Computed values

Within GGA-PBEsol, an Al<sub>Ni</sub> center in NiCaBa<sub>3</sub> in R-3m, No. 166 (1 in every 7 substituted) is found to have a lattice constant a of 8.632 Å, a lattice constant c of 10.60 Å, a mean distance from the doped site to its 6 nearest neighbours of 3.272 Å and a change in volume per atom of 3.290 %.
Within AK13, Ga<sub>4</sub>Ag<sub>4</sub>Se<sub>3</sub>S<sub>5</sub> in P1, No. 1 is found to have a hole mass (harmonic mean over directions) of 0.781 m_e.
WTl<sub>2</sub>Br<sub>6</sub> in I4/m, No. 87 was studied in PET-OMAD-S (machine-learned potential), where its elastic constant C44 equals 5.17 GPa, its Poisson's ratio (Hill average) equals 0.364, its longitudinal speed of sound in a polycrystal equals 1.923 km/s, its transverse speed of sound in a polycrystal equals 0.889 km/s and its elastic Debye temperature equals 96.88 K.
Within HSE06+D3, trigonal CeH2P2O6 in P-3m1, No. 164 is found to have a calculated band gap of 3.4 eV.
An Au<sub>Fe</sub> center (site 2 of 2) in orthorhombic FeSi<sub>2</sub> (1 in every 8 substituted) was studied in r²SCAN, where its lattice constant a equals 10.07 Å, its lattice constant b equals 7.798 Å, its lattice constant c equals 7.880 Å, its mean distance from the doped site to its 8 nearest neighbours equals 2.571 Å and its change in volume per atom equals 5.524 %.
Within r²SCAN, a Si<sub>Al</sub> center (next to 3 P and 1 Sb) in AlIn<sub>3</sub>P<sub>2</sub>Sb<sub>2</sub> in P1, No. 1 (1 in every 4 substituted) is found to have a lattice constant a of 4.357 Å, a lattice constant b of 8.277 Å, a lattice constant c of 13.39 Å, a mean distance from the doped site to its 4 nearest neighbours of 2.454 Å and a change in volume per atom of -0.112 %.
Within r²SCAN, the (10-10) Nb<sub>2</sub>YB<sub>6</sub> surface in P6/mmm, No. 191 (14.1 Å thin film) is found to have a work function of 5.1 eV.
B<sub>24</sub>C<sub>5</sub>As in Cm, No. 8 (well-separated dopants) was studied in r²SCAN, where its lattice constant a equals 10.67 Å, its lattice constant b equals 11.32 Å, its lattice constant c equals 8.854 Å and its shortest distance between the two As atoms equals 5.336 Å.